crystal  space group  system  theory  height of H above the film's highest atom [Å]  shortest distance from adsorbed H to Al [Å]
Al₃Sc  Pm3̄m, cubic  free-standing 1.3 nm thick (110) film, 9 atomic layers, Al-terminated on both sides, ordered H adlayer of 4.2 atoms/nm² on the top surface  r2SCAN  1.14  1.80